WMoO6 [Cmm2], +3% uniaxial deformation along [001], cell otherwise fixed by r²SCAN → E_strain 4.893 meV/atom, σ (uniaxial, tension positive) 3.724 GPa